Computed values

Within r2SCAN meta-GGA, MgTi₂O₄ in R3m, no. 160 is found to have a density of 4.01 g/cm³, an energy above competing phases of 20 meV/atom, a cohesive energy of 6.30 eV/atom and a states at Fermi level of 0.33 per eV per atom. In the lab, MgTi2O4 (spinel, Fd-3m) shows a density of 4.05 g/cm³ (pycnometry).
Within r2SCAN meta-GGA, ScTi₃As₂ in I4mm, no. 107 is found to have a density of 5.55 g/cm³, an energy above competing phases of 11 meV/atom and a states at Fermi level of 0.46 per eV per atom.
clinopyroxene ZnSiO₃ was studied in r2SCAN meta-GGA, where its density equals 4.24 g/cm³, its energy above competing phases equals 28 meV/atom and its cohesive energy equals 5.40 eV/atom. As measured, ZnSiO3 (ilmenite, R-3) has a density of 5.253 g/cm³ (X-ray density, powder X-ray diffraction).
Within r2SCAN meta-GGA, ScInTe₃ in Cmc2₁, no. 36 is found to have a density of 5.24 g/cm³, an energy above competing phases of 16 meV/atom and a cohesive energy of 3.58 eV/atom.
AuGeTe in Pmn2₁, no. 31 was studied in DFT-LDA, where its density equals 9.13 g/cm³, its energy above competing phases equals 22 meV/atom and its states at Fermi level equals 0.34 per eV per atom.
wulfenite (PbMoO₄) in I4₁/a, no. 88 was studied in r2SCAN meta-GGA, where its density equals 6.79 g/cm³, its energy above competing phases equals -87 meV/atom and its cohesive energy equals 5.28 eV/atom. Measurements on PbMoO4 (I41/a) find a density of 6.95 g/cm³ (X-ray density).
LiSiB in F-43m, no. 216 was studied in r2SCAN meta-GGA, where its density equals 2.45 g/cm³, its energy above competing phases equals 38 meV/atom and its cohesive energy equals 4.32 eV/atom.
KAu₅ in P6/mmm, no. 191 was studied in r2SCAN meta-GGA, where its density equals 13.25 g/cm³, its energy above competing phases equals -43 meV/atom, its cohesive energy equals 3.24 eV/atom and its states at Fermi level equals 0.22 per eV per atom.
Sr3Ga in P63/m was studied in r2SCAN meta-GGA, where its density equals 3.44 g/cm³, its energy above competing phases equals 14 meV/atom, its cohesive energy equals 2.30 eV/atom and its states at Fermi level equals 0.45 per eV per atom.
Within r2SCAN meta-GGA, Ca₃Ir₄Si₄ in I-43m, no. 217 is found to have a density of 8.14 g/cm³, an energy above competing phases of -11 meV/atom, a cohesive energy of 5.82 eV/atom and a states at Fermi level of 0.46 per eV per atom.
CaNiIn2 in Cmcm was studied in r2SCAN meta-GGA, where its density equals 6.40 g/cm³, its energy above competing phases equals 2 meV/atom, its cohesive energy equals 3.33 eV/atom and its states at Fermi level equals 0.46 per eV per atom.
Within r2SCAN meta-GGA, Ba5Cr5O14 in P-3m1 is found to have a density of 5.71 g/cm³, an energy above competing phases of -10 meV/atom and a cohesive energy of 5.51 eV/atom.